First-principles data

initially bare Ir(100), after adsorbing 0.9 N per nm², 1.18 nm² cell / r2SCAN+rVV10 (remark: from a provisional projection) / mean N-Ir ICOHP (added N bonded to 4 Ir): -3.49 eV / mean N-Ir bond order ICOBI (added N bonded to 4 Ir): 0.51